DFT results

cubic niobium [Im3̄m], Ge solute substituting for Nb at the edge dislocation with Burgers vector 1/2⟨111⟩, 1/2⟨111⟩(110) slip system, dislocation line along ⟨112⟩, one defect every 8.0 Å along the dislocation; RPBE on PBEsol geometries (remark: the same calculation in r2SCAN missed its lab check in other metals); dislocation binding energy E_b (E_b > 0 means attraction): 0.56 eV
cubic tungsten [Im3̄m], He interstitial at a ⟨100⟩ edge dislocation, Burgers vector b = ⟨100⟩, ξ = ⟨011⟩, glide on (011), linear defect density of 1 per 8.9 Å; r2SCAN on PBEsol geometries (remark: this method missed its lab check); dislocation binding energy E_b (E_b > 0 means attraction): 3.99 eV